Calculated properties

1. TaFePt2 (I4/mmm): MACE-MPA-0 (machine-learned potential) shear modulus (Hill average) 115.5 GPa, Young's modulus (Hill average) 300.3 GPa, elastic constant C11 356.6 GPa, elastic constant C12 199.6 GPa, elastic constant C13 185.2 GPa, elastic constant C33 400.9 GPa
2. ScTi7Ni4 (Cm), close pair: r²SCAN shortest distance between the two Sc atoms 2.997 Å
3. Ru2PtCuAl2 (Cmmm): GGA-PBEsol (remark: without LO-TO splitting) top optical phonon 341 cm⁻¹
4. FeCo2Pt3Ni2 (P4mm), (110) surface, 5.7 Å film: r²SCAN net moment 1.3 μB per atom
5. BaPdP (P63/mmc): HISS+SOC calculated band gap 0.0 eV
6. 3R-silver aluminum oxide, cadmium incorporated on the silver sublattice (Cd_Ag), 1 in 7: r2SCAN+SOC (remark: doubtful: it includes the strain energy of another functional's geometry) substitution energy 0.3 eV
7. TiTa5C3 (R3): r²SCAN lattice constant a 5.366 Å, lattice constant c 14.81 Å
8. AgAl5 (P3m1), indium incorporated on the aluminum sublattice (In_Al) (site 6 of 10), 1 in 40: r²SCAN density of states within about 0.4 eV of the Fermi level 0.348 states/eV per atom
9. HfCu4Zn (F-43m): HSE density of states within about 0.4 eV of the Fermi level 0.211 states/eV per atom
10. HfZrCo2Ni2In2 (P-4m2): GGA-PBEsol calculated band gap 0.0 eV
11. Sr2AuAl7 (P4mm), neutral aluminum vacancy (V_Al) (site 4 of 5), 40-atom cell: r²SCAN mean outward shift of the defect site's first shell of neighbours -0.018 Å, largest shift of a host atom 0.174 Å
12. ordered CdAs1.75P0.25 (P1): HSE volume 27 Å³ per atom
13. TiSnS2Se2 (Imm2), (110) slab, 15.3 Å film: HSE calculated smallest direct gap 0.932 eV
14. B4PAs2Sb (Cm), neutral phosphorus-on-antimony antisite defect (P_Sb), 48-atom cell, from the pure elements: LDA (remark: doubtful: it includes the strain energy of another functional's geometry) defect formation energy -1.5 eV
15. LaScTi2O6 (R3): OFR2 density of states within about 0.4 eV of the Fermi level 0.451 states/eV per atom, spin polarisation near the Fermi level 91.31 %, largest spin moment on one atom 0.921 μB
16. lanthanum lutetium oxide (P6_3/mmc): GGA-PBEsol elastic constant C13 89.78 GPa, elastic constant C33 198.2 GPa, elastic constant C44 65.65 GPa, Poisson's ratio (Hill average) 0.311, longitudinal speed of sound in a polycrystal 5.378 km/s, transverse speed of sound in a polycrystal 2.816 km/s
17. TlFeS2 (C2/m), (100) slab, 5.0 Å film: mBEEF net moment 0.8 μB per atom
18. RbTl2InBr4 (P2/m), neutral indium vacancy (V_In), 32-atom cell, from the pure elements: r²SCAN (remark: doubtful: it includes the strain energy of another functional's geometry) defect formation energy 0.9 eV
19. ScNiC2 (P4/nmm): r²SCAN density of states within about 0.2 eV of the Fermi level 0.392 states/eV per atom
20. ZnMnSiO5 (P-1), Re substituting for Mn (site 1 of 2), 1 in 4: GGA-PBEsol (remark: not the ground state) substitution energy 1.1 eV
21. CaPd2GaGe (P4/nmm): GGA-PBEsol volume 18 Å³ per atom
22. MgZr4Cu (P4/mmm), gold incorporated on the magnesium sublattice (Au_Mg), 1 in 4: HSE substitution energy -1.1 eV
23. Ti2TaSiGe5 (C2): r2SCAN+D3(BJ) volume 15 Å³ per atom
24. magnesium boronitride (P6_3/m): PBEsol+D3(BJ) (remark: doubtful: it includes the strain energy of another functional's geometry) energy of formation -1.2 eV per atom